Calculated properties

## Y4RhGa3 in Pmm2
r2SCAN results
G: 28 GPa
Young modulus: 75 GPa

## α-strontium phosphate
r2SCAN results
ΔH_f: -3.16 eV per atom
observed: formation enthalpy -980 kcal/mol, or -3.27 eV/atom (298 K)

## Hf-Fe-Ir compound Hf2Fe3Ir in No. 194
r2SCAN results
ΔH_f: -0.44 eV per atom

## SrNi2V2O8 in I41cd
r2SCAN+U results
maximum local moment m_max: 1.68 Bohr magnetons
magnetization: 0.00 T
min(E_non-FM) − E_FM: -15 meV per magnetic atom

## Ti8C3N4 in C2/m, slab: large
RPBE results
ΔE_F (RPBE): -1.423 eV

## Ca3Pd4Si4 in Immm, (011) surface
r2SCAN results
γ_surf: 1.13 J/m^2

## CdC2O2N2H6I2 in No. 2
HSE06 results
theoretical smallest direct band-gap energy E_g,dir: 4.09 eV

## ZnSO4 in I-4, (100) surface
r2SCAN results
γ_surf: 0.46 J/m^2

## iron monoaluminide (FeAl) in No. 123, (101) slab, slab: large
learned potential, on a structure that it relaxed and DFT didn't results
ΔE_H* (MLFF energy and relaxation, not DFT-relaxed): -0.19 eV
CH3 adsorption energy from a machine learning potential (structure relaxed with that potential, not DFT): 0.83 eV
H adsorption energy minus CH3 adsorption energy from a machine-learned potential (geometry optimised with that potential, not DFT): -1.02 eV

## α-Al2O3 in R-3c, neutral Al vacancy, Al-rich
r2SCAN results
defect formation enthalpy ΔH_f: 13.03 eV

## TlCu15Zn8Ge8S32 in No. 81, carriers: holes
HSE06 with spin-orbit coupling where it matters, averaged at 300 K, over all directions results
average hole effective mass (HSE06): 3.51 m_e

## langasite-type La3Ga5HfO14
r2SCAN results
ΔH_f: -2.89 eV per atom

## Nb-Ni compound Nb3Ni in No. 223
r2SCAN results
bulk modulus B_0: 191 GPa

## orthorhombic lanthanum yttrium oxide in No. 62
r2SCAN results
elongation of the equilibrium crystal shape: 1.03
flatness of the equilibrium crystal habit: 1.06
Wulff-averaged surface energy: 1.16 J/m^2
formation energy of a 5-nanometer particle: -3.619 eV per atom
Wulff shape sphericity Ψ: 0.934

## alpha-FeB2O4
HSE06 results
theoretical smallest direct band-gap energy E_g,dir: 4.10 eV

## TmNi3Ga2 in P6/mmm, (21-31) surface, no spin
r2SCAN results
γ_surf: 1.70 J/m^2